Calculated properties

At the HSE06 (partly with r2SCAN force constants) + T-matrix and Boltzmann transport level, Mg replacing Ga in corundum-type gallium oxide (charge +1, no free-carrier scattering, 1e20 defects/cm³) (remark: the same calculation in r2SCAN missed its lab check on dopants that give free carriers; the defect's scattering is probably a little low) shows a phonon thermal conductivity normal to the c-axis at room temperature of 12.2 W/m·K and a κph(300 K) along c of 13.5 W/m·K. According to r2SCAN, O replacing N at the (10-11) twin boundary in TaN with the WC structure (substituting on the most open N site, one solute atom per 0.90 nm²) (remark: not checked against measurements) has an E_seg relative to a substitutional site in bulk TaN (negative if bound) of -0.43 eV. At the r2SCAN on r2SCAN+rVV10 geometries level, a Pbcn Hf0.5Zr0.5O2 (101) slab in vacuum (8 cation layers) (indexed on a 4.9 × 5.7 × 5.2 Å cell, Hf and Zr in alternate planes, with 3 H2O taken up on each face per 41 Å² cell) (remark: not checked against measurements) shows a formation energy relative to monoclinic P21/c bulk and gas-phase H2O at 0 K of 71.5 meV per cation and a total energy of the corresponding bulk phase relative to the bulk m-phase (P21/c) of 107.4 meV per cation. At the RPBE on r2SCAN geometries level, Pd replacing Al in AlCTi2 [P63/mmc] (remark: not checked against measurements) shows a heat of solution of palladium (references: bulk Pd and bulk Al) of 0.44 eV. According to PBEsol ΔSCF on r2SCAN+rVV10 geometries, an O atom (in C6MoO5; bonded to C, and to Ti of the surface) of reacted Mo(CO)6 (split into C6MoO5 (on Si and Ti) and O (on Si and Ti)) on bare C54-TiSi2(001) (coverage 0.64 per nm²) (remark: not checked against measurements; the thin slab distorts; the surface is metastable, as it has a lower form; other products may be lower) has an O 1s XPS chemical shift (work function of the adsorbate-free surface added) from O bound to C in gas-phase molybdenum hexacarbonyl of -2.80 eV. According to r2SCAN, an In atom (neighbours O at 2.06, 2.12, 2.18 and 2.27 Å; nearest metal Zn at 2.75 Å; 2.03 Å from the defect) with the most spin in its sphere at an O vacancy holding one H (charge 0; as H on metal; the missing O was bonded to 2 In and 2 Zn; nearest metals Zn at 1.9 Å, In at 2.0 Å, In at 2.0 Å, Zn at 2.3 Å and Zn at 3.1 Å) in amorphous In-Ga-Zn-O (In:Ga:Zn = 5:1:6) (remark: not checked against measurements; a learned potential made the glass; it may ionize in a larger cell; this method's Ga and In couplings were 30 to 70% too small in two measured radicals; the isotropic part lacks core polarization; this form is never the stable one in HSE06) has an isotropic part of the ¹¹⁵In hyperfine tensor of 2448 MHz, a smallest-magnitude eigenvalue of the In-115 hyperfine matrix of 2379 MHz, a ¹¹⁵In HFCC (intermediate-magnitude principal component) of 2384 MHz and a principal ¹¹⁵In hyperfine coupling constant of greatest magnitude of 2581 MHz. At the RPBE level, an ordered substitutional alloy with As occupying 1/16 of the Cu sites in copper [Fm-3m] (neutral Cu15As cell of symmetry Im-3m, in tension along [110], other stresses relaxed) (remark: not checked against measurements; earlier instabilities weren't tested) shows an ideal tensile strength (ITS, first local maximum in true stress) of 3.90 GPa, an engineering strain at the peak of the tensile stress–strain curve of 7.5 % and a relative change in theoretical tensile strength σth vs. the pure host of -11.9 %. According to ωB97M-V/SMD//B3LYP-D4, the second intermediate in the aqueous cleavage of the Si-Ge bond of Si(OH)3-GeH3 (a cluster model of SiGe) by HF with H3O⁺ (3 further explicit waters, etchant at 1 mol/L, its parts already together, associative path; at this point: with the bond broken and a new group on the center) has an IAO charge on the central Si atom of 2.02 e, an IAO charge on the leaving Ge of -0.31 e and a bond order (Wiberg) of the new Si–F linkage of 0.63. At the optB88-vdW//rev-vdW-DF2 level, MoF5 adsorbed on Mo(110) precovered with 10.7 CO per nm² (1.12 nm² cell) (remark: the same calculation in rev-vdW-DF2 missed its lab check on clean surfaces; an adsorbed state may be short-lived; it may split as it lands; it binds differently on the clean surface) shows an adsorption energy penalty vs. the clean surface (positive = weaker binding) of 2.72 eV. According to r2SCAN + T-matrix and Boltzmann transport, Mg replacing Zn in zinc-blende ZnTe (neutral, 1e20 defects/cm³) (remark: this method missed its lab check; the change in the bonds probably reaches beyond the atoms calculated) has an average defect scattering rate of 0.5 THz phonons from the force-constant difference alone of 0.020 ns⁻¹, an average defect scattering rate of 1 THz phonons from the force-constant difference alone of 0.80 ns⁻¹, an average defect scattering rate of 1.5 THz phonons from the force-constant difference alone of 15 ns⁻¹ and an average defect scattering rate of 2 THz phonons from the force-constant difference alone of 7.4 ns⁻¹. At the r2SCAN level, the Al–Zr complex (Al_In–Zr_In) in c-indium oxide (charge +1, on the In site with 6 O at 2.18 Å and the In site with 6 O at 2.13 to 2.23 Å) (remark: such values missed their lab check) shows an initial-state O 1s core-level shift ΔEB with respect to the perfect crystal for the atom at 0.8 Å from the defect centre of 0.25 eV, an initial-state O 1s core-level shift ΔEB with respect to the perfect crystal for the atom at 2.4 Å from the defect centre of 0.09 eV, an initial-state O 1s ΔBE referenced to the defect-free host (1 atom, distance to defect center 2.5 Å, algebraic minimum over 2 nonequivalent sites at that distance) of 0.41 eV, an O 1s BE shift vs. defect-free bulk in the initial-state approximation (single atom 2.5 Å from the defect centre, higher-valued of 2 environments at this distance) of 0.53 eV, an initial-state O 1s core-level shift ΔEB with respect to the perfect crystal for the atom at 2.6 Å from the defect centre of 0.06 eV and an initial-state O 1s core-level shift ΔEB with respect to the perfect crystal for the atom at 2.9 Å from the defect centre of 0.12 eV. According to a mean-field microkinetic model on optB88-vdW//rev-vdW-DF2 (worse than guessing on published processes), the Cp2WH2 + O3 thermal ALD process for W on W(110) (doses: 10 Pa for 2 s then 100 Pa for 10 s, with 5 s purges) (remark: this model missed its lab check; the growth of metal is probably false, as such processes give oxides; the precursor already loosens a ligand as it lands; the model has no sink for the precursor's carbon, so any that stays limits growth; saturation is unsure, as dense layers rebuild the surface) has a minimum ALD-window substrate temperature (50–400 °C scanned) of 325 °C. According to ωB97M-V//ωB97X-D3(BJ), gaseous PdF(acac)⁺ (doublet, cation of: (acetylacetonato)fluoropalladium) has an E_elec(S = 3/2) − E_elec(S = 1/2) of 0.48 eV. According to B3LYP-D4/C-PCM, the first transition state in the aqueous cleavage of the Si-O bond of Si(CH2Cl)(CH3)2-OSiH3 (a cluster model of a silylated oxide or low-k film) by HF2⁻ (3 further explicit waters, etchant at 1 mol/L, associative path; at this point: Si-F forms and 2 H transfers) has a length of the Si–O bond to the leaving group of 1.739 Å, an abs(ν_imag) of 93 1/cm, a Si···F distance for the bond being formed of 2.270 Å and an angle between the incoming and leaving groups at the reaction center of 174 deg. At the B3LYP-D4/C-PCM level, transition state 1 in the aqueous-phase In–As scission of the InAs model cluster In(OH)2(H2O)-AsH2 by H2SO4 (3 further explicit waters, etchant at 1 mol/L, its parts already together, a path on which the metal first binds the new group; at this point: In-O forms) (remark: the vibrations don't confirm a saddle) shows an abs(ν_imag) of 13 1/cm and an In···O distance for the bond being formed of 2.588 Å. According to r2SCAN+rVV10, Ba/W co-substituted Pca2₁ HfO2 (Ba on 3.12% of cation sites, W on 3.12% of cation sites) (stress-free, one quasi-random Hf30BaWO64 cell) has an effective coordination of Ba atoms of 6.9, an average length of bonds to Ba of 2.481 Å, an effective coordination of Hf atoms of 6.6, an average length of bonds to Hf of 2.130 Å, an effective coordination of W atoms of 6.2 and an average length of bonds to W of 1.973 Å.